DFT results

formula & space group & case & functional & remark & result \\
\hline
(100)-oriented Ni₂PtZr₂ surface & No. 127 & 6.9 Å thin film & HSE06 hybrid DFT & - & theoretical VBM–CBM gap 0.00 eV \\
ordered AuN₂Te₀.₅Se₀.₅ & No. 1 & - & r²SCAN+D3(BJ) & - & shear modulus (VRH average) 4.70 GPa; Hill-averaged Young's modulus 12.39 GPa; alloy formation enthalpy from the P1̄ parent compounds AuN₂Te and AuN₂Se 1.174 meV atom⁻¹; Voigt-Reuss-Hill Poisson ratio ν_VRH 0.318 \\
(010)-oriented ordered Cd₀.₄Hg₀.₆S₀.₆Se₀.₄ surface & No. 44 & 8.5 Å thin film & DFT (PBEsol) & - & theoretical minimum vertical band gap 0.843 eV \\
Fe₂MnB & No. 82 & - & DFT (PBEsol) & - & net spin moment 0.12 μ_B/atom \\
InZn₃Sr₂Ge₄ & No. 115 & substitutional Si on the Ge site (Si_Ge) (site 3 of 3), 25% Si-doped & r2SCAN meta-GGA & - & electronic density of states near the Fermi level (within about 0.4 eV) 0.204 states/eV per atom \\
Ga₂Zn₂Ca₂Sr & No. 166 & neutral Ga self-interstitial (Gaᵢ), supercell of 28 atoms & DFT (PBEsol) & - & electronic density of states near the Fermi level (within about 0.4 eV) 0.419 states/eV per atom \\
(110)-oriented AuUCsSe₃ surface & No. 63 & 8.0 Å thin film & r2SCAN meta-GGA & - & highest spin magnetic moment among all atomic sites 2.147 μ_B \\
AgMgSr & No. 69 & - & PET-OMat-S (machine-learned potential) & - & volume 29.0 Å³/atom \\
MnSrAsO₆ & No. 149 & neutral O monovacancy (V_O), 27-atom cell, μ_i = μ_i(pure element) & HSE06 hybrid DFT & doubtful: it includes the strain energy of another functional's geometry & defect formation enthalpy ΔH_f -2.32 eV \\
ZnRh₉Mg₂ & No. 123 & substitutional Ru on the Rh site (Ru_Rh) (site 1 of 4), substituted fraction x = 1/36 & r2SCAN meta-GGA & - & electronic density of states near the Fermi level (within about 0.4 eV) 1.063 states/eV per atom \\
(112̄0)-oriented Al₇Ag₂ surface & No. 162 & 10.2 Å thin film & DFT (PBEsol) & - & WF 4.20 eV \\
Al₃Cu₈Ni & No. 5 & substitutional Li on the Cu site (Li_Cu) (site 5 of 5), substituted fraction x = 1/32 & r²SCAN+SOC & - & electronic density of states near the Fermi level (within about 0.4 eV) 0.337 states/eV per atom \\
Sr4YTe5 & I4/m & (110) surface, 7.2 Å film & DFT (PBEsol) & - & surface energy per unit area 0.52 J m-2 \\
In4GaP2As3 & C2 & (100) surface, 18.7 Å film & r²SCAN+D3(BJ)-ATM & - & CBM depth below vacuum 3.60 eV \\
manganese monotelluride (MnTe) & No. 119 & substitutional Se on the Te site (Se_Te), substituted fraction x = 1/16 & DFT (PBEsol) & - & net spin magnetization integrated over the cell 0.000 μ_B; highest spin magnetic moment among all atomic sites 4.111 μ_B \\
Co₄Ca₄B₃C & No. 107 & - & DFT-LDA & doubtful: it includes the strain energy of another functional's geometry & alloy formation enthalpy from the P4/nmm parent compounds CaCoC and CaCoB 0.891 meV atom⁻¹ \\
(101̄0)-oriented GaCo₃Fe₂ surface & No. 164 & 6.9 Å thin film & r2SCAN meta-GGA & - & electronic density of states near the Fermi level (within about 0.2 eV) 0.411 states/eV per atom; highest spin magnetic moment among all atomic sites 3.195 μ_B \\
(010)-oriented WTi₂ surface & No. 11 & 11.2 Å thin film & r²SCAN+SOC & - & electronic density of states near the Fermi level (within about 0.2 eV) 1.210 states/eV per atom \\
(110)-oriented Zn₃Ca₂Ge surface & No. 26 & 7.6 Å thin film & BEEF-vdW & - & WF 4.33 eV \\
La3GaO & P4/mmm & (110) surface, 8.0 Å film & HSE06 hybrid DFT & - & electronic density of states near the Fermi level (within about 0.2 eV) 0.515 states/eV per atom \\
BaTa2As2O11 & R-3m & - & r2SCAN meta-GGA & - & ΔH_f -2.44 eV atom⁻¹ \\
Ca2PtAs2 & - & (001) film, about 10 Å thick (on the ordered crystal's own axes) & r2SCAN meta-GGA & - & WF 4.30 eV \\
Mo₆Ta₅Zr & No. 71 & - & DFT (PBEsol) & - & ΔH_f -0.14 eV atom⁻¹ \\
triiron boride (Fe₃B) & No. 62 & - & DFT (PBEsol) & - & net spin moment 1.23 μ_B/atom \\
SiN2 & Pa-3 & Ag substituting for Si, 1 in 16 & r²SCAN+D4 & - & theoretical widest band gap in the vicinity of the Fermi level 3.509 eV; theoretical HOMO-LUMO energy gap ΔE_HL 0.000 eV \\
CdAg₄Ge₂S₇ & No. 9 & - & PET-OMat-S (machine-learned potential) & - & ΔH_f -0.30 eV atom⁻¹ \\
PbZrF6 & Cmme & - & sX-LDA & - & theoretical minimum vertical band gap 6.419 eV \\
phi-AgIn2 & I4/mcm & Ru substituting for In, 6.25% Ru & r2SCAN meta-GGA & - & unit cell dimension a 6.841 Å; lattice parameter c 5.698 Å; ⟨d⟩ from the doped site to its 15 NNs 3.346 Å; atomic volume change ΔΩ/Ω_0 -1.154 % \\
(001)-oriented Sn₆Fe₄Y surface & No. 121 & 4.7 Å thin film & HSE06 hybrid DFT & - & theoretical VBM–CBM gap 0.00 eV \\
Mg2GeO4 & Fd-3m & Bi substituting for Ge, 1 in 8 & MACE-MPA-0+D3(BJ) (machine-learned potential) & - & substitutional energy 2.43 eV \\
NiSrGeN & No. 129 & - & HSE06 hybrid DFT & - & theoretical VBM–CBM gap 0.00 eV \\
Y₅N & No. 166 & substitutional O on the N site (O_N), substituted fraction x = 1/4 & MACE-MPA-0 (machine-learned potential) & - & substitutional energy -2.32 eV \\